DFT results

We ran r²SCAN on Ga5AuCa2 (No. 38) and found that its crystal density is 6.25 g/cm³, its ΔE vs. competing phases is 12 meV atom⁻¹, its energy of cohesion is 3.29 eV/atom and its density of states at the Fermi energy is 0.31 per eV per atom.
When Zn15NiO16 (Cm) is calculated with r2SCANh, the crystal density is 5.73 g/cm³ and the ΔE vs. competing phases is 24 meV atom⁻¹.